Simulation summary

When BaPdTe in P6<sub>3</sub>/mmc, hexagonal is calculated with r²SCAN, the unit-cell edge length a is 4.727 Å and the c-axis lattice parameter is 9.123 Å.